Calculated properties

According to HSE06 on r2SCAN geometries, AlN (space group P63mc) doped with 1.3×10²¹ cm⁻³ O (2.78% of the N sublattice) (periodic array of neutral dopants, at the undoped r2SCAN lattice, no spin-orbit coupling) (remark: this method missed its lab check) has an optical effective mass along c (undoped host with as many electrons in rigid bands) of 0.429 m_e and an optical effective mass perpendicular to c (undoped host with as many electrons in rigid bands) of 0.507 m_e.